We ran DFT (PBEsol) on Y2Cu2Sn2Se5S (space group #1) (remark: doubtful: the cells may differ in a second way, such as a distortion that only some of them made, so their differences needn't come from the stated change) and found that its direction-averaged hole mass mh (harmonic mean) is 0.619 mₑ.
We ran r2SCAN+D3(BJ) on Na2LiMoF6 (space group #225) (remark: doubtful) and found that its direction-averaged hole mass mh (harmonic mean) is 5.330 mₑ.
We ran SCAN+rVV10 on HgGa4As4Se (space group #160) and found that its direction-averaged hole mass mh (harmonic mean) is 0.070 mₑ.
We ran hybrid DFT (HSE06) on Cs2InScS4 (space group #164) (remark: doubtful) and found that its direction-averaged hole mass mh (harmonic mean) is 0.686 mₑ.
When NaKS (space group #129) is calculated with DFT (PBEsol) (remark: doubtful), the direction-averaged hole mass mh (harmonic mean) is 1.705 mₑ.
When TaNb2N5 (space group #36) is calculated with r2SCAN+SOC, the direction-averaged hole mass mh (harmonic mean) is 0.565 mₑ and the mixing energy relative to Ta3N5 and Nb3N5 in the Cmcm structure is 1.848 meV/atom.
We ran HLE16 on CaCu2SiSe4 (space group #121) (remark: doubtful) and found that its direction-averaged hole mass mh (harmonic mean) is 1.151 mₑ.
When BaSrZr2O6 (space group #44) is calculated with LMBJ (remark: doubtful), the direction-averaged hole mass mh (harmonic mean) is 2.774 mₑ.
We ran DFT (LDA) on MgZnSe2 (space group #26) and found that its direction-averaged hole mass mh (harmonic mean) is 0.371 mₑ.
When Cs2FeGeTe4 (space group #121) is calculated with DFT (r2SCAN), the direction-averaged hole mass mh (harmonic mean) is 1.651 mₑ and the largest single-site spin moment (m_max) is 3.534 μB.
When CaP4 (space group #14) is calculated with DFT (PBEsol) (remark: doubtful: the gap is so narrow that the bands may be inverted), the direction-averaged hole mass mh (harmonic mean) is 0.534 mₑ.
We ran DFT (r2SCAN) on Rb3K3Te2F2 (space group #69) and found that its direction-averaged hole mass mh (harmonic mean) is 0.709 mₑ, its highest Gamma-point phonon wavenumber of the calculated cell is 237.1 cm^-1 and its mixing energy relative to Rb3TeF and K3TeF in the Pm-3m structure is 9.004 meV/atom.
When AgScSO5 (space group #15) is calculated with r2SCAN+D3(BJ)-ATM, the direction-averaged hole mass mh (harmonic mean) is 3.054 mₑ.
When CdZn4S3Te2 (space group Imm2) is calculated with DFT (PBEsol), the direction-averaged hole mass mh (harmonic mean) is 0.505 mₑ, the G_Hill is 24.87 GPa, the Young's modulus E in the Hill approximation is 65.79 GPa, the Poisson's ratio (Voigt–Reuss–Hill average) is 0.323 and the polycrystalline longitudinal elastic wave velocity vl is 4.306 km/s.
We ran r2SCAN+SOC on Pb4SSeTe2 (space group #156) and found that its direction-averaged hole mass mh (harmonic mean) is 0.305 mₑ.
When CaCdBr2 (space group #166) is calculated with MS-PBEl (remark: doubtful: it relaxed to a cell whose proportions differ from the given one's by over 8%), the direction-averaged hole mass mh (harmonic mean) is 0.927 mₑ.
When Gd3KNa2S6 (space group #12) is calculated with hybrid DFT (HSE06), the direction-averaged hole mass mh (harmonic mean) is 0.518 mₑ, the G_Hill is 28.41 GPa, the Young's modulus E in the Hill approximation is 70.37 GPa, the largest single-site spin moment (m_max) is 7.015 μB, the Poisson's ratio (Voigt–Reuss–Hill average) is 0.238 and the polycrystalline longitudinal elastic wave velocity vl is 4.432 km/s.
When GeBiSe3 (space group #148) is calculated with r2SCAN+rVV10, the direction-averaged hole mass mh (harmonic mean) is 0.421 mₑ.
When NaLiZnGeSe4 (space group Pc) is calculated with DFT (r2SCAN) (remark: doubtful), the direction-averaged hole mass mh (harmonic mean) is 0.690 mₑ.
We ran PBEsol+D3(BJ) on Ba2Ca4SeS5 (space group #12) and found that its direction-averaged hole mass mh (harmonic mean) is 0.471 mₑ.
When KScGeBr3Cl3 (space group #1) is calculated with DFT (r2SCAN) (remark: doubtful), the direction-averaged hole mass mh (harmonic mean) is 2.762 mₑ.
When Na2MgHfTe4 (space group P2/m) is calculated with SCAN+rVV10, the direction-averaged hole mass mh (harmonic mean) is 0.295 mₑ.
We ran DFT (LDA) on Rb5NaSOTe (space group #99) and found that its direction-averaged hole mass mh (harmonic mean) is 1.707 mₑ and its mixing energy relative to Rb5NaO2Te and Rb5NaS2Te in the P4/mmm structure is 4.213 meV/atom.
We ran DFT (PBEsol) on InAl4P5 (space group #160) and found that its direction-averaged hole mass mh (harmonic mean) is 0.361 mₑ.
We ran r2SCAN+rVV10 on Pb3Zn2S5 (space group #160) and found that its direction-averaged hole mass mh (harmonic mean) is 0.716 mₑ.
We ran EV93 on Be2SnPbP4 (space group #82) and found that its direction-averaged hole mass mh (harmonic mean) is 0.224 mₑ.
When SrCaSn2N4 (space group #99) is calculated with r2SCAN+D3(BJ)-ATM (remark: doubtful), the direction-averaged hole mass mh (harmonic mean) is 0.770 mₑ.
We ran TASK on TiSHI (space group #160) and found that its direction-averaged hole mass mh (harmonic mean) is 1.111 mₑ.
We ran MS1 on ScAlSb2S6 (space group #160) and found that its direction-averaged hole mass mh (harmonic mean) is 1.286 mₑ.
When RbRhSe2 (space group R-3m) is calculated with vdW-DF3-opt2, the direction-averaged hole mass mh (harmonic mean) is 1.059 mₑ.
When lithium thioindate (space group #141) is calculated with DFT (r2SCAN) (remark: doubtful), the direction-averaged hole mass mh (harmonic mean) is 0.691 mₑ.
We ran DFT (r2SCAN) on Ba4S3Se (space group Pm-3m) and found that its direction-averaged hole mass mh (harmonic mean) is 0.584 mₑ.